crystal; space group; system; functional; surface energy [J/m2]
MgGeTe₂; P-3m1; (10-10) face; r2SCAN+rVV10; 0.44